Calculated properties

Task: estimate the r2SCAN result for a BiPdAs(001) slab (space group P2₁3) (12.7 Å film).
Answer: density of states within about 0.2 eV of the Fermi level 0.356 states/eV per atom